Calculations on BaLaPt2Zn2 (P-3m1, No. 164) with MACE-MPA-0 (machine-learned potential) yield a shear modulus (VRH average) of 18.44 GPa, an E_Hill of 50.19 GPa, a c11 of 97.42 GPa, a c12 of 69.47 GPa, a c13 of 41.41 GPa and a c33 of 67.23 GPa.
With EAM (force field), we obtain for TaMo3Ni2 (Fmm2, No. 42) a shear modulus (VRH average) of 112.0 GPa, an E_Hill of 291.9 GPa, a ν (Hill average) of 0.303, an isotropic aggregate V_P of 5.928 km/s, a speed of sound (shear waves, polycrystal) of 3.149 km/s and a Debye temperature from elastic constants of 430.9 K.
Calculations on Cs2MgSiS4 (I-42m) with PET-OMAD-S (machine-learned potential) yield a shear modulus (VRH average) of 11.10 GPa, an E_Hill of 29.06 GPa, a c11 of 44.90 GPa, a c12 of 9.92 GPa, a c13 of 6.13 GPa and a c33 of 108.1 GPa.
Calculations on Mn2CuGe (P4/mmm, No. 123) with MACE-MPA-0 (machine-learned potential) yield a shear modulus (VRH average) of 63.89 GPa, an E_Hill of 164.3 GPa, a c11 of 182.3 GPa, a c12 of 97.12 GPa, a c13 of 104.5 GPa and a c33 of 173.5 GPa.
With PET-OMAD-S (machine-learned potential), we obtain for Y2CuAu (Fm-3m) a shear modulus (VRH average) of 32.34 GPa, an E_Hill of 85.84 GPa, a c11 of 119.2 GPa, a c12 of 64.56 GPa, a c44 of 36.18 GPa and a ν (Hill average) of 0.327.
With MACE-MPA-0 (machine-learned potential), we obtain for Zr5Hg (P4/mmm, No. 123) a shear modulus (VRH average) of 27.26 GPa, an E_Hill of 74.46 GPa, a c11 of 139.8 GPa, a c12 of 50.92 GPa, a c13 of 86.00 GPa and a c33 of 105.8 GPa.
With r²SCAN, we obtain for Sc3In2YN6 (P2/m, No. 10) a shear modulus (VRH average) of 122.7 GPa, an E_Hill of 303.4 GPa, a ν (Hill average) of 0.237, an isotropic aggregate V_P of 7.719 km/s and a speed of sound (shear waves, polycrystal) of 4.532 km/s.
With EAM (force field), we obtain for Au5Pb (R32, No. 155) a shear modulus (VRH average) of 6.93 GPa, an E_Hill of 20.38 GPa, a c11 of 118.0 GPa, a c12 of 113.6 GPa, a c13 of 109.5 GPa and a c33 of 182.9 GPa.
Calculations on Co3RhAs4 (Pm) with PET-OMat-S (machine-learned potential) yield a shear modulus (VRH average) of 69.89 GPa, an E_Hill of 181.9 GPa, a Γ-point frequency of the computational cell's topmost phonon branch of 282.0 cm^-1, an energy of mixing ΔE_mix (reference states: RhAs and CoAs, both in space group Pnma) of 16.32 meV/atom, a ν (Hill average) of 0.302 and an isotropic aggregate V_P of 5.372 km/s.
With PET-OMat-S (machine-learned potential), we obtain for ZrTiNb2N2 (Pm, No. 6) a shear modulus (VRH average) of 86.10 GPa, an E_Hill of 225.6 GPa, a ν (Hill average) of 0.310, an isotropic aggregate V_P of 6.681 km/s, a speed of sound (shear waves, polycrystal) of 3.507 km/s and a Debye temperature from elastic constants of 485.1 K.
With MACE-MPA-0 (machine-learned potential), we obtain for MgGa2Se4 (Fd-3m) a shear modulus (VRH average) of 18.59 GPa, an E_Hill of 50.70 GPa, a c11 of 70.09 GPa, a c12 of 57.67 GPa, a c44 of 37.15 GPa and a ν (Hill average) of 0.363.
With SevenNet-l3i5 (machine-learned potential), we obtain for Rh3AgGa2 (P2/m, No. 10) a shear modulus (VRH average) of 41.87 GPa, an E_Hill of 116.2 GPa, a ν (Hill average) of 0.388, an isotropic aggregate V_P of 4.681 km/s, a speed of sound (shear waves, polycrystal) of 2.004 km/s and a Debye temperature from elastic constants of 274.9 K.
Calculations on As2SSe2 (R-3m, No. 166) with SevenNet-l3i5+D3(BJ) (machine-learned potential) yield a shear modulus (VRH average) of 27.38 GPa, an E_Hill of 70.79 GPa, a c11 of 103.5 GPa, a c12 of 36.54 GPa, a c13 of 42.61 GPa and a c33 of 69.62 GPa.
With MACE-MPA-0 (machine-learned potential), we obtain for V10NiPt (P-1, No. 2) a shear modulus (VRH average) of 59.84 GPa, an E_Hill of 163.7 GPa, a Γ-point frequency of the computational cell's topmost phonon branch of 279.2 cm^-1, a ν (Hill average) of 0.367, an isotropic aggregate V_P of 6.011 km/s and a speed of sound (shear waves, polycrystal) of 2.751 km/s.
Calculations on Mg3Hf4Zr2N3 (P-1, No. 2) with PET-OMAD-S (machine-learned potential) yield a shear modulus (VRH average) of 60.56 GPa, an E_Hill of 151.5 GPa, a Γ-point frequency of the computational cell's topmost phonon branch of 529.7 cm^-1, a ν (Hill average) of 0.251, an isotropic aggregate V_P of 4.700 km/s and a speed of sound (shear waves, polycrystal) of 2.710 km/s.
Calculations on Ca3CuSn2 (P4/mmm, No. 123) with SevenNet-l3i5 (machine-learned potential) yield a shear modulus (VRH average) of 11.51 GPa, an E_Hill of 31.34 GPa, a c11 of 54.80 GPa, a c12 of 18.65 GPa, a c13 of 36.62 GPa and a c33 of 52.41 GPa.